## (0001)-oriented α-quartz SiO$_{2}$ surface, thickness t = 7.3 Å
PBEsol+D3 results
remark: doubtful: it includes the strain energy of another functional's geometry
E$_{surf}$: 2.43 J m-2
experiment: SiO2 (quartz, P3121): mean surface energy 0.78 J/m² (powder)

## hcp Zn [P63/mmc], (0001) surface, 20.9 Å film
revPBE results
remark: doubtful: it includes the strain energy of another functional's geometry
E$_{surf}$: 0.03 J m-2
experiment: surface energy 0.4 J/m² (single crystal, (0001) face, 298 K, approximate value, cleavage)

## TiNbO4 [Imm2], (100) surface, 7.8 Å film
MACE-MPA-0 (machine-learned potential) results
E$_{surf}$: 0.41 J m-2

## (110)-oriented Cr$_{2}$In surface [#139], thickness t = 4.3 Å
SevenNet-l3i5 (machine-learned potential) results
E$_{surf}$: 1.78 J m-2

## (010)-oriented HfTiSi$_{4}$ surface [#38], thickness t = 3.6 Å
SevenNet-l3i5 (machine-learned potential) results
E$_{surf}$: 1.99 J m-2

## monoclinic CuF2 [P21/c], (010) surface, 4.6 Å film
PBE results
remark: doubtful
E$_{surf}$: 0.55 J m-2

## SnGeS2 [Cm], (010) surface, 3.9 Å film
PBEsol results
E$_{surf}$: 0.19 J m-2

## alpha-Ga2O3 [R-3c], (0001) surface, 9.1 Å film
PBE+D3(BJ) results
E$_{surf}$: 1.46 J m-2

## (111)-oriented antifluorite Mg$_{2}$Sn surface, thickness t = 3.9 Å
optB88-vdW results
E$_{surf}$: 0.65 J m-2

## (010)-oriented NiAg$_{2}$Cu$_{2}$Al$_{5}$ surface [#8], thickness t = 6.1 Å
PBEsol results
E$_{surf}$: 1.43 J m-2

## (10$\bar{1}$0)-oriented wurtzite GaSb surface [#186], thickness t = 7.5 Å
PBEsol results
E$_{surf}$: 0.47 J m-2

## (101)-oriented Na$_{2}$Au surface [#140], thickness t = 6.5 Å
vdW-DF-cx results
remark: doubtful: it includes the strain energy of another functional's geometry
E$_{surf}$: 0.53 J m-2